Simulation summary

According to SevenNet-l3i5 (machine-learned potential), Y2GaVO7 in Cm has a mean atomic volume of 15 Å3/atom. At the MS2 level, cubic SnSi3C4 in P-43m shows a direction-averaged hole mass mh (harmonic mean) of 0.604 m_e.